Calculated properties

crystal & symmetry & system & method & remark & low-temperature effective formation energy at exact stoichiometry [eV] \\
\hline
Zr3Al & Pm-3m & added Zr atom, having taken the site of one Al, which it pushed off & r2SCAN + dilute-defect thermodynamics & not checked against measurements; a host atom left its site as it relaxed & 4.30 \\